[r2SCAN+rVV10] trisilylamine adsorbed on fluorinated β-Ga2O3(010), with 2.9 terminal F and 8.7 bridging F per nm², 0.73 intact molecules per nm² (remark: the surface is metastable, as it has a lower form; at best metastable, as a reacted form is lower in r2SCAN+rVV10): length of the shortest adsorbate-to-surface H-Ga bond = 1.78 Å, largest change in Si-H bond length on adsorption = 0.061 Å, largest change in Si-N bond length on adsorption = 0.027 Å